Within SevenNet-0 (machine-learned potential), orthorhombic CrFe3Ge8 (C222, No. 21) (remark: doubtful: it relaxed to a cell whose proportions differ from the given one's by over 8%) is found to have a formation energy per atom of -0.08 eV per atom.
MoN (P63/mmc) was studied in PET-OMAD-S (machine-learned potential), where its formation energy per atom equals -0.61 eV per atom. In the lab, MoN (phase not stated) shows a formation enthalpy of -70 kJ/mol.
In2GaAs3 (Imm2) was studied in r2SCAN (remark: doubtful: it includes the strain energy of another functional's geometry), where its formation energy per atom equals -0.40 eV per atom.
triclinic As2Ga6P3Sb (P1, No. 1) was studied in LDA (remark: doubtful: it includes the strain energy of another functional's geometry), where its formation energy per atom equals -0.29 eV per atom.
Within PBEsol, orthorhombic O8V3W (Pmmm, No. 47) (remark: doubtful: it includes the strain energy of another functional's geometry) is found to have a formation energy per atom of -2.27 eV per atom.
K2SrCo2F8 (R-3m) was studied in PBE+U, where its formation energy per atom equals -2.93 eV per atom.
rhombohedral AsClCsLa (R3m, No. 160) was studied in PET-OMAD-S (machine-learned potential), where its formation energy per atom equals -1.47 eV per atom.
Within LDA, Al2SeS (P-3m1) is found to have a formation energy per atom of -0.85 eV per atom.